r2SCAN + a Boltzmann size-effect model gives HfAu3 (space group Pmmn) (top-surface normal (111), J ∥ [10-1], single crystal, p = 0, b > a setting) (remark: not checked against measurements; its bulk resistivity comes from a calculation that missed its lab check) an electrical resistivity as a 5 nm thin film at 295 K of 48.7 μΩ-cm, an electrical resistivity as a 10 nm thin film at 295 K of 38.4 μΩ-cm and an electrical resistivity as a 20 nm thin film at 295 K of 33.1 μΩ-cm.